formula  space group  case  measured  functional  result
TiSi₃O₈  I4̄2d  I212121 ordering  -  DFT (r2SCAN)  mass per unit volume 1.956 g/cc; mean nearest-neighbour (NN) spacing 1.624 Å; unit-cell edge length a 7.604 Å; c 15.28 Å
Pb2AlTaO6  P4/mmm  -  -  rev-vdW-DF2  mass per unit volume 9.651 g/cc; mean nearest-neighbour (NN) spacing 2.094 Å; unit-cell edge length a 3.967 Å; c 7.855 Å; ⟨d⟩ from the Al site to its 5 NNs 1.963 Å
GaN  P6̄m2  -  GaN (wurtzite, P63mc): density = 6.15 g/cm³  DFT (PBEsol)  mass per unit volume 6.980 g/cc; mean nearest-neighbour (NN) spacing 2.156 Å; unit-cell edge length a 2.942 Å; c 2.657 Å; shortest interatomic distance involving Ga 2.156 Å
Pt₂Ge  P6₃/mmc  -  -  DFT (r2SCAN)  mass per unit volume 16.33 g/cc; mean nearest-neighbour (NN) spacing 2.565 Å; unit-cell edge length a 4.179 Å; c 6.223 Å; mean first-shell distance at the Pt site 2.854 Å
ordered CdS₀.₆₂₅Se₀.₃₇₅  P3m1  -  -  DFT (PBEsol)  mass per unit volume 5.187 g/cc; mean nearest-neighbour (NN) spacing 2.547 Å; unit-cell edge length a 4.186 Å; c 27.35 Å; ⟨d⟩ from the Cd site to its 4 NNs 2.565 Å
NbWVO₆  Cm  -  -  DFT (PBE)  mass per unit volume 6.616 g/cc; mean nearest-neighbour (NN) spacing 1.978 Å; unit-cell edge length a 14.83 Å; lattice constant b 2.913 Å; c 4.932 Å; lattice angle β of the conventional cell 93.52 °
IrPtSi  F4̄3m  -  -  DFT (PBE)  mass per unit volume 15.02 g/cc; mean nearest-neighbour (NN) spacing 2.461 Å; unit-cell edge length a 5.684 Å; ⟨d⟩ from the Ir site to its 4 NNs 2.461 Å
TaW₃Se₅Te₃  Pm  -  -  PBE+D3(BJ)  mass per unit volume 9.615 g/cc; mean nearest-neighbour (NN) spacing 2.593 Å; unit-cell edge length a 5.886 Å; lattice constant b 3.398 Å; c 13.04 Å; lattice angle β of the conventional cell 90.12 °
Ni₂V  I4/mmm  -  -  DFT (PBE)  mass per unit volume 7.999 g/cc; mean nearest-neighbour (NN) spacing 2.475 Å; unit-cell edge length a 3.015 Å; c 7.688 Å; ⟨d⟩ from the V site to its 10 NNs 2.497 Å
TiAl₂BaO₆  P4/mmm  -  -  DFT (PBE)  mass per unit volume 5.224 g/cc; mean nearest-neighbour (NN) spacing 2.005 Å; unit-cell edge length a 3.772 Å; c 7.489 Å; ⟨d⟩ from the Ti site to its 12 NNs 2.525 Å
CoMnV₂P₂  R3m  -  -  DFT (PBE)  mass per unit volume 5.979 g/cc; mean nearest-neighbour (NN) spacing 2.296 Å; unit-cell edge length a 3.801 Å; c 18.49 Å; ⟨d⟩ from the P site to its 4 NNs 2.323 Å
CsCl-type RuSi  Pm-3m  -  density = 8.5 g/cm³ (β, B2), a = 2.9 Å (α, CsCl type)  DFT (PBE)  mass per unit volume 8.473 g/cc; mean nearest-neighbour (NN) spacing 2.543 Å; unit-cell edge length a 2.936 Å; ⟨d⟩ from the Si site to its 8 NNs 2.543 Å
FeIn2S4  Fd-3m  spins alternating (001) planes  FeIn2S4 (indite, Fd-3m): density = 4.59 g/cm³ (given as specific gravity)  DFT (PBEsol)  mass per unit volume 4.760 g/cc; mean nearest-neighbour (NN) spacing 2.376 Å
L12 Pt₃In  Pm3̄m  -  density = 18.33 g/cm³ (yixunite), a = 3.992 Å (L1_2)  DFT (PBE)  mass per unit volume 17.53 g/cc; mean nearest-neighbour (NN) spacing 2.862 Å; unit-cell edge length a 4.048 Å; ⟨d⟩ from the In site to its 12 NNs 2.862 Å
C₁₁Si  Cm  -  -  DFT (PBE)  mass per unit volume 3.410 g/cc; mean nearest-neighbour (NN) spacing 1.568 Å; unit-cell edge length a 13.73 Å; lattice constant b 2.623 Å; c 4.590 Å; lattice angle β of the conventional cell 109.3 °
Ni₄Mo  I4/m  -  a = 5.683, c = 3.592 Å (β, tetragonal)  DFT (PBEsol)  mass per unit volume 9.793 g/cc; mean nearest-neighbour (NN) spacing 2.500 Å; unit-cell edge length a 5.652 Å; c 3.511 Å; ⟨d⟩ from the Mo site to its 12 NNs 2.515 Å